Computed values

Compound  Space group  Case  Method  Remark  Result  observed
rhombohedral Zn$_3$Cd$_2$S$_4$Te (11$\bar{2}$0)  R3m, #160  thickness t = 6.1 Å  revPBE+D3  -  electron affinity (EA) 3.3 eV  -
monoclinic CdZn$_3$Se$_2$S$_2$  Pm, #6  -  PET-OMat-S (machine-learned potential)  -  average volume per atom 23 Å³/atom  -
NbMoS4  C2/m  -  DFT (LDA)  doubtful  D(E) averaged from about 0.4 eV below to about 0.4 eV above E$_F$ 0.451 states/eV per atom  -
trigonal SnGeSi (11$\bar{2}$0)  P3m1, #156  film thickness: 6.2 Å, termination: H  DFT-PBEsol  -  electron affinity (EA) 3.4 eV  -
CaSrF4  R-3m  (11-20) surface, 7.9 Å film  PET-OMAD-S (machine-learned potential)  -  specific surface energy 0.6 J/m2  -
tetragonal GaThSi (100)  I$\bar{4}$m2, #119  thickness t = 8.3 Å  DFT-r2SCAN  -  specific surface energy 1.2 J/m2  -
Sn2GeSiO8  Cmmm  Bi substituting for Sn, 1 in 4  PBEsol+D3(BJ)  doubtful  total spin moment per cell 0.098 Bohr magnetons; maximum atom-resolved spin moment 0.020 Bohr magnetons  -
MgZnSSe  P3m1  (11-20) surface, 8.0 Å film  SevenNet-0 (machine-learned potential)  -  specific surface energy 0.4 J/m2  -
tetragonal Zr$_2$Si (101)  I4/mcm, #140  thickness t = 8.2 Å  DFT-PBE  -  calculated band-gap energy 0.0 eV  bulk Zr2Si (tetragonal, I4/mcm): band gap 0 eV (metallic, no gap)
tetragonal Rh$_2$LaAs$_2$ (100)  P4/nmm, #129  thickness t = 4.3 Å  DFT-r2SCAN  -  D(E) averaged from about 0.2 eV below to about 0.2 eV above E$_F$ 0.826 states/eV per atom  -
orthorhombic NiPd$_2$Co (110)  Pmm2, #25  thickness t = 8.5 Å  DFT-r2SCAN  doubtful: it includes the strain energy of another functional's geometry  specific surface energy 1.6 J/m2  -
hexagonal CaSrO$_2$ (11$\bar{2}$0)  P$\bar{6}$m2, #187  thickness t = 8.5 Å  HSE06+D3(BJ)  -  ionization potential 3.2 eV  -
monoclinic Sn$_2$HfSe$_6$  C2/m, #12  -  PBE+D3(BJ)  -  enthalpy of formation -0.6 eV per atom  -
VSnSe4  C2/m  sheet, 2 layers  DFT (LDA)  -  D(E) averaged from about 0.2 eV below to about 0.2 eV above E$_F$ 0.481 states/eV per atom; maximum atom-resolved spin moment 0.130 Bohr magnetons  -
hexagonal Nb$_3$ZrB$_8$  P6/mmm, #191  -  DFT-PBEsol  -  enthalpy of formation -0.9 eV per atom  -
orthorhombic InSe  Pnnm, #58  -  r2SCAN+D3(BJ)  -  average volume per atom 26 Å³/atom  -
tetragonal ThGeSe  I4/mmm, #139  neutral O interstitial, pure-element reservoirs, 30-atom supercell  SevenNet-0 (machine-learned potential)  -  defect formation enthalpy ΔH$_f$ -3.0 eV  -
NiAs-type VP (10$\bar{1}$0)  -  thickness t = 5.4 Å  DFT-PBE  -  WF 4.9 eV  -
tetragonal CuO  P4$_2$/mmc, #131  -  DFT-PBE  -  lattice constant a 2.948 Å; lattice parameter c 5.160 Å  -
InGaAlAs3  Imm2  -  r2SCAN+D3(BJ)  without LO-TO splitting  highest Γ-point phonon frequency 370 cm-1  -
monoclinic MoW$_2$Nb  P2/m, #10  Hf substitutional on Nb, 25% Hf-doped, at a (001) biaxial strain of +1% (ordered structure's axes)  DFT (LDA)  -  D(E) averaged from about 0.4 eV below to about 0.4 eV above E$_F$ 0.489 states/eV per atom  -
orthorhombic Pt$_2$GeSi (100)  Pmma, #51  thickness t = 4.9 Å  DFT-PBEsol  -  WF 5.0 eV  -
monoclinic CoIrGeSi (001)  P2$_1$, #4  thickness t = 14.3 Å  DFT-PBE  -  WF 4.5 eV  -
trigonal InAl$_5$Ag$_6$O$_{12}$  P$\bar{3}$1m, #162  -  MACE-MPA-0 (machine-learned potential)  -  enthalpy of formation -1.9 eV per atom  -